Computed values

Task: estimate the r2SCAN result for RbSr(CO3)F (P-6m2).
Answer: rms displacement at 298 K (Rb, c) 0.114 Å, rms displacement at 298 K (Rb, perpendicular to c) 0.135 Å, rms displacement at 298 K (Sr, c) 0.089 Å, rms displacement at 298 K (Sr, perpendicular to c) 0.092 Å, rms displacement at 298 K (C, c) 0.121 Å and rms displacement at 298 K (C, perpendicular to c) 0.089 Å